When the point defect Mn_P^{0} in triclinic MnAg3P2O8 [P-1, #2] (periodic cell with 42 atoms) is calculated with GGA-PBEsol, the net spin moment of the cell is 14 μB and the largest spin moment on one atom is 3.341 μB.